First-principles data

a Pt4Cu5(100) slab (I4/mmm, no. 139) (d_slab = 15.8 Å) was studied in r2SCAN, where its density of states within about 0.2 eV of the Fermi level equals 0.721 states/eV per atom. A hafnium substitutional on yttrium (Hf(Y)) (14-fold site) in MgY4Rh5 (P4/mmm, no. 123) (site fraction 1/16) was studied in PBEsol, where its substitution energy equals -0.34 eV. Within HSE12, a Ta2Ni3Ge(10-10) slab (P6_3/mmc, no. 194) (d_slab = 8.4 Å) is found to have a work function of 4.35 eV. Within MACE-MPA-0+D3(BJ) (machine-learned potential), Sr2ZnO2I2 (I4/mmm) is found to have an elastic constant C44 of 23.10 GPa and a Poisson's ratio (Hill average) of 0.196. The (110) surface of Sc5Ag4Al (P4/mmm) (7.2 Å film) was studied in LDA, where its work function equals 3.84 eV. A neutral vacant copper site (Va(Cu)) (next to 12 Cu, 1 La and 1 Ni) in LaNiCu11 (P-1, no. 2) (26 atoms/cell) was studied in PBEsol, where its density of states within about 0.4 eV of the Fermi level equals 0.387 states/eV per atom. Within PBEsol, a WPtCu(100) slab (P4/nmm, no. 129) (d_slab = 5.5 Å) is found to have a work function of 4.79 eV. An indium substitutional on germanium (In(Ge)) (site 4 of 4) in Ge4C (P-1, no. 2) (site fraction 1/24) was studied in PBEsol, where its density of states within about 0.4 eV of the Fermi level equals 0.109 states/eV per atom. A neutral vacant hafnium site (Va(Hf)) (10-fold site) in Hf3P (Cmcm, no. 63) (Hf-rich case, periodic cell with 24 atoms) was studied in PET-OMat-S (machine-learned potential), where its formation energy equals 2.65 eV. Within HSE06, a Pb3SeTe2(010) slab (C2/c, no. 15) (d_slab = 13.4 Å) is found to have a calculated smallest direct gap of 1.452 eV. Within HSE06, VOF (Pnma, no. 62) is found to have a lattice constant a of 7.091 Å, a lattice constant b of 3.238 Å, a lattice constant c of 5.150 Å, a density of 4.827 g/cm³, a mean distance to the nearest neighbour of 2.022 Å and a shortest distance between two atoms of 1.996 Å. Experimentally, VOF (rutile, P42/mnm) has a density of 4.41 g/cm³ (X-ray density, X-ray cell). A silver substitutional on platinum (Ag(Pt)) in PtPdSn4 (P4/mmm, no. 123) (site fraction 1/4) was studied in r2SCAN, where its lattice constant a equals 4.606 Å, its lattice constant c equals 6.513 Å, its mean distance from the doped site to its 8 nearest neighbours equals 2.870 Å and its change in volume per atom equals 1.399 %. Fe5Sn (P-3m1) was studied in SOGGA, where its density of states within about 0.2 eV of the Fermi level equals 0.750 states/eV per atom, its spin polarisation near the Fermi level equals -33.16 % and its largest spin moment on one atom equals 2.521 μB. Within r2SCAN, TiNb2Mo (F-43m, no. 216) is found to have a volume of 16.9 Å³ per atom. V substituting for Ge in alpha-GeTe (R3m) (1 in 16) was studied in PBEsol (remark: doubtful), where its substitution energy equals 0.61 eV. Ba2Na2SeSF2 (Imma, no. 74) was studied in r2SCAN, where its formation energy equals -2.65 eV per atom.